Calculated properties

compound; space group; system; measured; theory; remark; formation energy from the elements [eV per atom]
TiCrO4; Cmmm; -; -; DFT (PBEsol); -; -2.52
Ge2ScBi3Se4Te4; Pmm2; -; -; DFT (PBE); -; -0.31
tetragonal perovskite strontium hafnate; -; -; SrHfO3 (Pnma): formation enthalpy -426.26 kcal/mol (298 K); DFT (PBE); doubtful: it includes the strain energy of another functional's geometry; -3.39
cobalt gold silicide CoAuSi2; Pmc21, No. 26; -; -; DFT (PBE); -; -0.24
cadmium nickel titanium telluride CdNiTiTe4; R3m, No. 160; ultrathin sheet, 1L; -; rev-vdW-DF2; -; -0.22
ZrNCl; R-3m; -; -; r2SCAN+rVV10; -; -2.22
lithium strontium gallium arsenide LiSr4GaAs4; Cm, No. 8; -; -; DFT (PBE); -; -1.00
MgCdCl4; P2/c; sheet, 1 layer; -; PBE+D3(BJ); -; -1.56
Hf3ZrO8; I-42m; -; -; DFT (PBEsol); -; -3.52
hafnium zirconium molybdenum boride HfZr2MoB8; Pmmm, No. 47; -; -; SevenNet-0 (machine-learned potential); -; -0.85
Nb6Si2CN3; Amm2, No. 38; -; -; optB88-vdW; doubtful: it includes the strain energy of another functional's geometry; -0.47
WTeSe; Pm, No. 6; -; -; rev-vdW-DF2; -; -0.28
GeSiO4; P21/c, No. 14; -; -; PBE+D3; doubtful: it includes the strain energy of another functional's geometry; -2.18
strontiofluorite (strontium fluoride); -; -; formation enthalpy -289 kcal/mol (298 K); PBEsol+D3(BJ); -; -4.22
NaSn2 intermetallic; Fmmm, No. 69; -; NaSn2 (phase not stated): formation enthalpy -20 kcal/mol (298 K); DFT (PBEsol); -; -0.13
Bi2P2Te2S; P2/m, No. 10; -; -; DFT (PBEsol); -; 0.10